First-principles data

AuLi5B6C6 (R-3m); DFT (r2SCAN); formation energy -0.32 eV per atom
Ru4Mg3Th (R-3m); DFT (r2SCAN); degree of current spin polarization (negative when minority-spin dominated) 0.00 %; smallest principal plasma frequency 2.39 eV; largest principal value of the plasma frequency tensor 3.45 eV; ρλ 14.5 10⁻¹⁶ Ω m²; minimum ρλ over the transport axes 12.5 10⁻¹⁶ Ω m²; ρλ along the worst axis 21.9 10⁻¹⁶ Ω m²
Ta23HfC12 (P3m1); DFT (r2SCAN); calculated band gap 0.00 eV
(132)-oriented In5As3Se3 surface (Pmm2); r2SCAN+rVV10; specific surface energy 0.63 J/m^2
NbZr2Te7 (I4/mmm); r2SCAN+rVV10; incompressibility 87 GPa
Cs2BeGeTe4 (Cc); Boltzmann equation in r2SCAN+rVV10; fraction of the phonon thermal conductivity carried by interband tunneling at 300 K (r2SCAN BTE) 25.98 %; lattice thermal conductivity anisotropy ratio κ_max/κ_min at 300 K (BTE, r2SCAN) 2.58; r2SCAN BTE phonon thermal conductivity κ_ph in the direction of poorest heat conduction at 300 K 0.24 W/(m·K); average relative linewidth ⟨Γ/ω⟩ at 300 K from the r2SCAN phonon Boltzmann equation 2.74 %; average κ_lat (r2SCAN+vdW, 300 K) 0.49 W/(m·K)
Zr3Hf6MgLi2N12 (P-3m1); DFT (r2SCAN); polarization contrast in reflectance at 633 nm 10 points; ⟨ε_2^inter⟩ (λ = 800–2500 nm) 3.4; spectrally averaged (700–1350 nm) volume-normalised absorption of a small nanosphere in water 32.3 μm² per μm³; spectrally averaged (400–700 nm) volume-normalised absorption of a small nanosphere in water 13.0 μm² per μm³
K2Na5F (P-3m1); DFT (r2SCAN); electrical resistivity of a square nanowire 8 nm wide at 300 K (r2SCAN) 15.2 μΩ·cm
Pb2SnC6N3H24I7Br2 (P1); HSE06 with spin-orbit coupling; HSE06 spin-splitting energy ΔE at the CBM 210 meV; HSE06 k-linear spin-splitting coefficient at the CBM 2.13 eV Å; Rashba contribution to the spin texture at the conduction band edge (HSE06) 45 %; proportion of conduction band edge spin polarization along one axis, HSE06 hybrid functional 64 %; overall single-axis fraction of the CBM spin texture (HSE06) 52 %; ΔE_valley (VBM, HSE06) 0.000 meV
YTcRu (Imma), (121) surface; DFT (r2SCAN); E_vac − E_F 3.54 eV
(11-23)-oriented In3BrCl3 surface (R3c); r2SCAN+rVV10 (remark: perhaps lowered by a distortion); specific surface energy 0.17 J/m^2
W3NaO8 (Amm2); r2SCAN, for the best-conducting or the mean polarisation; energy ħω_pl of the lowest plasma resonance (highest-conductivity or mean polarisation) 2.49 eV
CsKPdP2 (Cmcm), (110) surface; r2SCAN+rVV10; specific surface energy 0.37 J/m^2
Ca2WO5 (P21); r2SCAN+U; D_calc 5.52 g cm⁻³; energy relative to competing phases 38 meV atom⁻¹
WTe7O24 (R-3); DFT (r2SCAN); mean atomic volume 11.7 Å³ per atom
Ti3Mg2Lu2CaO12 (I41/acd); DFT (r2SCAN); incompressibility 145 GPa
ZrMoN2 (Pnma), (102) surface; DFT (r2SCAN); specific surface energy 2.15 J/m^2
Sc2N (R-3m); linear response in r2SCAN; λ_e-ph 0.38
SnAl3LiSb2 (Imm2); DFT (r2SCAN); ε_∞ (r2SCAN) 12.34
LiSiB6 (Cmce), gap: HSE06, wavelength: 350, thickness: 500; r2SCAN+rVV10 with independent particles and HSE06's gap, where absorption reaches 1 per μm (remark: by direct transitions alone, 0.54 eV above the indirect gap); photon energy at which the absorption coefficient reaches 1 μm⁻¹ 2.89 eV
HgMgBaSb2 (Pnma), temperature: 600, bands: hse06, carriers: holes, doping: 19; strained cells' stresses (r2SCAN+rVV10); longitudinal modulus M passed to AMSET 66 GPa
PbCdTe2 (I-42d), (103) surface; DFT (r2SCAN); specific surface energy 0.24 J/m^2
AgHg3Ti3NbO12 (R-3); DFT (r2SCAN); elastic shear modulus 66 GPa; E-modulus 173 GPa
AuBeCuGeTe4 (I-4), temperature: 300; Boltzmann equation in r2SCAN+rVV10; κ_l,avg (300 K, phonon BTE, r2SCAN) 2.11 W/(m·K); r2SCAN BTE phonon thermal conductivity κ_ph in the direction of poorest heat conduction at 300 K 1.60 W/(m·K); lattice thermal conductivity anisotropy ratio κ_max/κ_min at 300 K (BTE, r2SCAN) 1.47; average relative linewidth ⟨Γ/ω⟩ at 300 K from the r2SCAN phonon Boltzmann equation 2.43 %; fraction of the phonon thermal conductivity carried by interband tunneling at 300 K (r2SCAN BTE) 3.14 %
VYH6 (C2/m); DFT (r2SCAN); magnetic moment per atom 0.00 μB per atom
CsCl-type LiAg (Pm-3m), spin-orbit: if heavy; phonons alone in r2SCAN, at 300 K; resistivity due to phonon scattering at 300 K, calculated with the r2SCAN functional and any correction for spin-orbit interaction 7.66 μΩ·cm; electron λ_mfp (300 K, r2SCAN, any SOC correction applied) 14.1 nm
Ga5Sc3 (Pnma); DFT (r2SCAN); second-largest principal plasma energy ħω_p as a fraction of the largest 0.93; flat-surface solar absorptance 40 %; visible light transmission (VLT) at 10 nm film thickness 22 %; localised surface plasmon Q factor (−ε_1/ε_2) for 633 nm light 0.04; reflectance (633 nm) 57 %; polarization contrast in reflectance at 633 nm 9 points
RbTe2O6 (C2/m); hybrid DFT (HSE06); calculated direct band gap 2.18 eV
Cu3ScIn2O6 (P63/mcm); r2SCAN+U; incompressibility 140 GPa
AlCoO3 (R3c); r2SCAN+U; magnetic moment per atom 0.00 μB per atom
TbLaSbS (R3m); rev-vdW-DF2; D_calc 6.89 g cm⁻³; energy relative to competing phases 55 meV atom⁻¹; density of states at the Fermi level 0.46 per eV per atom
CuPbOSe (P4/nmm); r2SCAN, from the Fermi surface; ⟨ħω_p⟩ 2.93 eV